DFT results

Q: What does HSE06 give for a neutral Pd-on-Zr antisite in Hf3Zr3PdSb2 (space group P31m) (27-atom cell, from the pure elements) (remark: doubtful: it includes the strain energy of another functional's geometry)?
A: The formation energy is 1.37 eV.

Q: What does r2SCAN give for the V_{Te}[0] defect (site 1 of 4) in MgBeCd₂Te₄ (space group Cm, monoclinic) (relative to the pure elements, supercell of 48 atoms)?
A: The formation energy is 3.26 eV.

Task: estimate the r2SCAN+D3(BJ) result for a neutral Mg vacancy (9-fold site) in MgCuAs (space group Pnma) (48-atom cell, from the pure elements) (remark: doubtful).
Answer: formation energy 1.33 eV

Task: estimate the MACE-MPA-0 (machine-learned potential) result for a neutral Hf-on-Zr antisite in Hf2ZrAgN (space group P4/mmm) (30-atom cell, from the pure elements).
Answer: formation energy 0.07 eV

Q: What does r2SCAN give for a neutral Ti-on-V antisite in Ti5VAlC3 (space group R3m) (40-atom cell, from the pure elements) (remark: doubtful)?
A: The formation energy is -0.85 eV.

Task: estimate the vdW-DF2 result for the V_{Cd}[0] defect (site 4 of 5) in Cd₅ZnS₄Se₂ (space group Cm, monoclinic) (relative to the pure elements, supercell of 24 atoms) (remark: doubtful: it includes the strain energy of another functional's geometry).
Answer: formation energy 2.83 eV

Q: What does vdW-DF3-opt1 give for the Y_{Tl}[0] defect in L12 YTl₃ (thallium-rich, 32 atoms/cell) (remark: doubtful: it includes the strain energy of another functional's geometry)?
A: The formation energy is 0.89 eV.

Task: estimate the rev-vdW-DF2 result for a neutral Cu interstitial in W2TiMoTe8 (space group Pmm2) (24-atom cell, from the pure elements) (remark: doubtful: it includes the strain energy of another functional's geometry).
Answer: formation energy 1.36 eV

Task: estimate the SevenNet-l3i5 (machine-learned potential) result for the V_{Si}[0] defect (site 4 of 5) in Sn₇Si₅ (space group Pm, monoclinic) (silicon-rich, 24 atoms/cell).
Answer: formation energy 1.14 eV

Task: estimate the r2SCAN+SOC result for a neutral Ag interstitial in AgSn2InTe4 (space group P2/m) (32-atom cell, from the pure elements) (remark: doubtful: it includes the strain energy of another functional's geometry).
Answer: formation energy 1.05 eV

Q: What does PBEsol give for the V_{Cu}[0] defect in Sr₂Cu (space group C2/m, monoclinic) (copper-rich, 36 atoms/cell)?
A: The formation energy is 0.49 eV.

Task: estimate the r2SCAN+D3(BJ) result for the V_{I}[0] defect in Ca₂NI (space group P6₃/mmc, hexagonal) (relative to the pure elements, supercell of 32 atoms).
Answer: formation energy 3.78 eV

Q: What does r2SCAN give for the Hgᵢ[0] defect in Pd₅HgAs (space group P4/mmm, tetragonal) (relative to the pure elements, supercell of 28 atoms) (remark: doubtful)?
A: The formation energy is 1.73 eV.

Task: estimate the r2SCAN result for the Al_{Ag}[0] defect (5-fold site) in Ca₂MgAg₃Al₄ (space group P4̄m2, tetragonal) (relative to the pure elements, supercell of 30 atoms) (remark: doubtful: it includes the strain energy of another functional's geometry).
Answer: formation energy -0.18 eV

Task: estimate the LDA result for a neutral Ga vacancy (site 5 of 5) in Ga5P4Sb (space group Cm) (30-atom cell, from the pure elements) (remark: doubtful: it includes the strain energy of another functional's geometry).
Answer: formation energy 3.98 eV

Task: estimate the r2SCAN+rVV10 result for the Cuᵢ[0] defect in HgNO₃I (space group Pnma, orthorhombic) (relative to the pure elements, supercell of 48 atoms) (remark: doubtful: the cell isn't fully relaxed).
Answer: formation energy 1.25 eV

Q: What does HSE06 give for the V_{As}[0] defect (4-fold site) in Ca₂AgCu₄As₃ (space group P4̄m2, tetragonal) (relative to the pure elements, supercell of 30 atoms) (remark: doubtful: it includes the strain energy of another functional's geometry)?
A: The formation energy is 2.17 eV.

Q: What does PBEsol give for the Oᵢ[0] defect in Pt₃Ni₅GeSi₃ (space group Pm, monoclinic) (relative to the pure elements, supercell of 24 atoms)?
A: The formation energy is 0.85 eV.

Q: What does HSE06 give for the V_{Si}[0] defect (site 3 of 4) in Sn₂Si₄C₃Ge₃ (space group Pm, monoclinic) (relative to the pure elements, supercell of 24 atoms) (remark: doubtful: it includes the strain energy of another functional's geometry)?
A: The formation energy is 0.02 eV.

Task: estimate the PET-MAD-S 1.6 (machine-learned potential) result for the Hf_{Zn}[0] defect in HfPt₉Zn₂ (space group P4/mmm, tetragonal) (relative to the pure elements, supercell of 24 atoms).
Answer: formation energy -3.05 eV

Q: What does HSE06 give for the V_{Ag}[0] defect in Ca₂AgO₆At (space group R3, rhombohedral) (relative to the pure elements, supercell of 40 atoms) (remark: doubtful: it includes the strain energy of another functional's geometry)?
A: The formation energy is 1.55 eV.

Task: estimate the vdW-DF-cx result for the La_{Cu}[0] defect (9-fold site) in MgLaCu (space group P6̄2m, hexagonal) (relative to the pure elements, supercell of 27 atoms) (remark: doubtful: it includes the strain energy of another functional's geometry).
Answer: formation energy 1.03 eV

Task: estimate the HSE06 result for a neutral Bi-on-Sr antisite in Sr4Au3Bi (space group I4/mmm) (32-atom cell, from the pure elements) (remark: doubtful: it includes the strain energy of another functional's geometry).
Answer: formation energy 1.06 eV

Q: What does r2SCAN+SOC give for the V_{Nb}[0] defect (site 5 of 7) in TaNb₁₅ (space group Cmmm, orthorhombic) (niobium-rich, 32 atoms/cell) (remark: doubtful: it includes the strain energy of another functional's geometry)?
A: The formation energy is 3.06 eV.